Formula & System & Functional & Remark & O 1s XPS binding energy shift (initial-state approximation) referenced to the mean of all O sites in the defect-free film [eV] & Initial-state ΔBE(O 1s) vs. the same atom without the defect [eV] \\
\hline
In-Zn-O in the amorphous phase (In:Zn at. ratio 1:1) & O atom (bonded to 2 In and 2 Zn; 2.77 Å from the defect) at an O vacancy with one H 2.0 Å away (charge -1; as H on metal; the missing O was bonded to 1 In and 3 Zn; the metals nearest to the vacant site are In at 1.6 Å, Zn at 1.9 Å, Zn at 2.1 Å, Zn at 2.6 Å and Zn at 3.3 Å) & r2SCAN meta-GGA & not checked against measurements; a learned potential made the glass; it may ionize in a larger cell; metals trap two of the electrons, and in HSE06 such forms are almost never as stable as charge +1; without the cell's charged background, about 0.2 eV higher per unit of positive charge; with the core hole its sign may differ & -0.09 & 0.13 \\
In-Ga-O in the amorphous phase (In:Ga at. ratio 2:1) & O atom (bonded to 4 In; 3.56 Å from the defect) at an O vacancy (charge +2; the missing O was bonded to 4 In; nearest metals In at 2.3 Å, In at 2.3 Å, In at 2.5 Å, In at 2.7 Å and Ga at 3.8 Å) & r2SCAN meta-GGA & not checked against measurements; a learned potential made the glass; without the cell's charged background, about 0.2 eV higher per unit of positive charge; with the core hole its sign may differ & 0.15 & 0.18 \\